DFT results

Q: What does r2SCAN+SOC give for ZrSiP₂ (Pm) (remark: doubtful: it includes the strain energy of another functional's geometry)?
A: The energy of formation is -0.85 eV per atom.

Q: What does TPSS give for the point defect V_{Li}⁰ in Li₂TeCl₆ (P3̄1m) (27-atom supercell, referenced to the pure elements) (remark: doubtful: it includes the strain energy of another functional's geometry)?
A: The defect formation energy is 4.23 eV.

Task: estimate the OFR2 result for the point defect V_{Ba}⁰ (16-fold site) in Al₅Ba₅Si (P6̄m2) (44-atom supercell, referenced to the pure elements) (remark: doubtful: it includes the strain energy of another functional's geometry).
Answer: defect formation energy 1.47 eV

Q: What does PBEsol give for the point defect Hf_{Ti} (16-fold site) in Ni₂Ti₄O (Fd3̄m) (1 out of 16)?
A: The density of states within about 0.4 eV of the Fermi level is 1.079 states/eV per atom.

Task: estimate the PBEsol result for Co₅Ru₂ (R3̄m).
Answer: net moment 1.07 μB per atom

Q: What does r2SCAN give for the (101̄1) facet of AgPt (R3̄m) (thickness t = 7.2 Å)?
A: The mean distance to the nearest neighbour is 2.726 Å, the distance between the film's outermost nuclei is 6.579 Å and the shortest distance between two atoms is 2.673 Å.

Q: What does r2SCAN+SOC give for the (11-20) surface of Sc2SbSe (P-6m2) (3.9 Å film) (remark: doubtful: it includes the strain energy of another functional's geometry)?
A: The surface energy is 0.62 J/m².

Task: estimate the HSE12 result for a sheet of TaS2H (R3m) (2 layers).
Answer: calculated smallest direct gap 3.441 eV

Task: estimate the LDA result for the (311) facet of Sn₂Cu (Fm3̄m) (thickness t = 9.6 Å) (remark: doubtful: it includes the strain energy of another functional's geometry).
Answer: surface energy 0.74 J/m²

Task: estimate the PBEsol result for the (110) facet of Ni₄PtFeMn₄ (P4mm) (thickness t = 6.1 Å).
Answer: net moment 2.02 μB per atom

Task: estimate the PBEsol result for the (10-10) surface of Ca2Mg3Ir (P63/mmc) (15.3 Å film).
Answer: calculated band gap 0.00 eV

Task: estimate the PET-OMat-S+D3(BJ) (machine-learned potential) result for Al₄Ga₄Te₃SeS₄ (P3m1).
Answer: volume 24.8 Å³ per atom

Task: estimate the MS0 result for the point defect V_{Ba}⁰ (12-fold site) in Fe₂LaBa₃O₉ (P3̄m1) (calculated in a cell of 30 atoms).
Answer: density of states within about 0.4 eV of the Fermi level 0.215 states/eV per atom, spin polarisation near the Fermi level -84.25 %, net spin moment of the cell 12 μB and largest spin moment on one atom 2.307 μB

Task: estimate the r2SCAN+rVV10 result for the (10-11) surface of InCrO3 (R-3) (8.6 Å film).
Answer: net moment 0.40 μB per atom

Task: estimate the r2SCAN result for the (010) facet of GaAuS₂ (Cc) (thickness t = 12.6 Å).
Answer: surface energy 0.35 J/m²

Task: estimate the HSE06 result for the (100) surface of Sr2AlBiO6 (I4/m) (11.1 Å film).
Answer: electron affinity 5.01 eV

Q: What does PBEsol give for the (100) facet of Fe₈Si (I4/mmm) (thickness t = 10.9 Å) (remark: doubtful)?
A: The density of states within about 0.2 eV of the Fermi level is 1.328 states/eV per atom, the spin polarisation near the Fermi level is -0.96 % and the largest spin moment on one atom is 2.684 μB.

Q: What does HSE06 give for the point defect Ge_{Rh}⁰ in RhPdSrGe₂ (P4/nmm) (calculated in a cell of 30 atoms)?
A: The density of states within about 0.4 eV of the Fermi level is 0.354 states/eV per atom.

Q: What does PBEsol give for the point defect V_{Pt}⁰ in Al₃PtTa₂ (R3̄m) (24-atom supercell, referenced to the pure elements)?
A: The defect formation energy is 3.22 eV.

Task: estimate the LDA result for the point defect Ni_{Ag} in AgPt₂Mg₄ (R3̄m) (1 out of 4) (remark: doubtful: it includes the strain energy of another functional's geometry).
Answer: substitution energy 0.44 eV

Q: What does HSE06 give for L10 IrV (P4/mmm)?
A: The calculated band gap is 0.00 eV.

Q: What does PET-OMAD-S (machine-learned potential) give for Hf₂AsP (R3m)?
A: The bulk modulus is 137 GPa.

Task: estimate the PBEsol result for the point defect V_{Te}⁰ (site 2 of 2) in Al₂SrTe₄ (Cccm) (28-atom supercell, referenced to the pure elements).
Answer: defect formation energy 2.49 eV

Task: estimate the mBEEF result for Ni₄TiZrSi₁₂ (C2/m).
Answer: density of states within about 0.4 eV of the Fermi level 0.397 states/eV per atom

Q: What does HSE06 give for the point defect Pt_{Au} (next to 6 Bi and 2 Cu) in Bi₃Sn₃Cu₄Au₂ (P3m1) (1 out of 6) (remark: doubtful: it includes the strain energy of another functional's geometry)?
A: The substitution energy is -0.91 eV.

Task: estimate the PBEsol result for the (101̄0) facet of WV₂ (P6₃/mmc) (thickness t = 8.5 Å).
Answer: density of states within about 0.2 eV of the Fermi level 0.964 states/eV per atom

Q: What does r2SCAN give for InPt₆Sc (P4/mmm)?
A: The density of states within about 0.4 eV of the Fermi level is 0.586 states/eV per atom.

Task: estimate the PET-MAD-S 1.6 (machine-learned potential) result for RuSrPF (P4/nmm).
Answer: volume 17.4 Å³ per atom

Task: estimate the PBEsol result for Al₉WNbTi (Cm).
Answer: density of states within about 0.4 eV of the Fermi level 0.275 states/eV per atom

Q: What does HISS give for a (100) film of Al₃YO₆ (≈10-Å-thick layer with the outermost Al substituted by In, indices in the ordered crystal's lattice basis) (remark: doubtful: the cells may differ in a second way, such as a distortion that only some of them made, so their differences needn't come from the stated change)?
A: The calculated smallest direct gap is 3.676 eV.

Task: estimate the HSEsol result for the (110) surface of NiAlGe (F-43m) (9.9 Å film).
Answer: work function 4.77 eV

Task: estimate the r2SCAN-L result for Al₄Co₃ (R3̄m) (remark: doubtful: it includes the strain energy of another functional's geometry).
Answer: energy of formation -0.48 eV per atom